First-principles data

amorphous SiO2 with 4.1 OH per nm², HfI4 adsorbed, 1.45 nm² cell, gas at 10 Pa
functional: transition-state theory on rev-vdW-DF2//r²SCAN+rVV10
remark: not checked against measurements; one patch of a glass that a learned potential made; the reference surface relaxed to a lower form; the slab has a lower form
log10 of the fractional coverage of physisorbed or chemisorbed intact molecules in equilibrium with the gas at 250 °C, not counting reactions: -4.9

amorphous Si3N4 film surface with NH2 and NH site densities of 4.3 and 4.3 nm⁻², respectively, FC6H4NH2 adsorbed, 1.16 nm² periodic slab, gas held at 10 Pa
functional: transition-state theory on optB88-vdW//r²SCAN+rVV10
remark: not checked against measurements; one patch of a glass that a learned potential made; the reference surface relaxed to a lower form; the slab has a lower form
log10 of the fractional coverage of physisorbed or chemisorbed intact molecules in equilibrium with the gas at 250 °C, not counting reactions: -4.6

bare (0001) face of ruthenium, tricarbonyl(trimethylenemethane)ruthenium adsorbed on a full inhibitor layer of iodoethane (bound by EtI → C2H4* + I* + ½ H2; 2.5 per nm²), less one molecule per cell,, 1.57 nm² periodic slab, gas held at 10 Pa
functional: transition-state theory on optB88-vdW//r²SCAN+rVV10
remark: not checked against measurements; the inhibitors move aside, over an unknown barrier; with estimated vibrations
log10 of the fractional coverage of physisorbed or chemisorbed intact molecules in equilibrium with the gas at 250 °C, not counting reactions: 0.0

amorphous Al2O3 film surface with an areal OH density of 7.2/nm², benzenethiol adsorbed, 1.11 nm² periodic slab, gas held at 10 Pa
functional: transition-state theory on rev-vdW-DF2//r²SCAN+rVV10
remark: not checked against measurements; one patch of a glass that a learned potential made; the slab has a lower form
log10 of the fractional coverage of physisorbed or chemisorbed intact molecules in equilibrium with the gas at 250 °C, not counting reactions: -4.9

bare (110) face of tungsten, tetrakis(dimethylamido)molybdenum adsorbed on a full inhibitor layer of (dimethylamino)trimethylsilane (bound by SiMe3(NMe2) → SiC5H14N* + ½ H2; 2.0 per nm²), less one molecule per cell,, 1.48 nm² periodic slab, gas held at 10 Pa
functional: transition-state theory on optB88-vdW//r²SCAN+rVV10
remark: not checked against measurements; with estimated vibrations
log10 of the fractional coverage of physisorbed or chemisorbed intact molecules in equilibrium with the gas at 250 °C, not counting reactions: 0.0